- monoclinic ordered InTe₀.₂₅Se₀.₃₇₅S₀.₃₇₅ [Cm, no. 8], atomically thin sheet, 2 ML: MS1 (remark: doubtful) ionisation energy 5.35 eV
- CrPtNi3 [C2/m], (010) surface, 3.6 Å film: r2SCAN meta-GGA mean NN distance 2.295 Å, distance between the top and bottom atomic planes of the slab 2.180 Å, shortest interatomic distance 1.804 Å
- hexagonal Ca₆NiSb₂ [P6̄2m, no. 189]: SOGGA density of states within about 0.4 eV of the Fermi energy 0.610 states/eV per atom
- PbCdZn2Se4 [I-4], (100) surface, 15.3 Å film: HSE06 hybrid DFT calculated energy band gap 2.24 eV
- IrInO4 [P21/c], (001) surface, 10.5 Å film: r2SCAN meta-GGA mean NN distance 1.947 Å, distance between the top and bottom atomic planes of the slab 9.602 Å, shortest interatomic distance 1.831 Å
- cubic IrNiCuAl [F4̄3m, no. 216], (1 1 0) slab, 4.1 Å thick film: HISS calculated energy band gap 0.00 eV
- Sc3AlN4 [Pmmn], (010) surface, 11.1 Å film: vdW-DF-C09 (remark: doubtful: it includes the strain energy of another functional's geometry) surface energy per unit area 1.59 J/m^2
- monoclinic Zr₂Ta₂WC₅ [C2/m, no. 12], neutral H interstitial defect, supercell of 30 atoms: DFT (PBEsol) (remark: doubtful: it relaxed to a cell whose proportions differ from the given one's by over 8%) density of states within about 0.4 eV of the Fermi energy 0.270 states/eV per atom
- monoclinic Cu₂HgSnS₂Se₂ [C2, no. 5], neutral Sn on the Hg site, 32-atom cell, μi = μi(pure element): MACE-MPA-0+D3(BJ) (machine-learned potential) defect formation energy 0.15 eV
- KSn2S4 [Cm]: r2SCAN meta-GGA formation energy per atom -0.77 eV/atom
- tetragonal Ru₄Ir₅ [I4/mmm, no. 139]: rMS-RPBEl (remark: doubtful: it includes the strain energy of another functional's geometry) formation energy per atom -0.03 eV/atom
- rhombohedral LaIr₂PdAl₄ [R3̄m, no. 166], (101̄0) slab, 6.1 Å thick film: HSE06 hybrid DFT work function φ 3.38 eV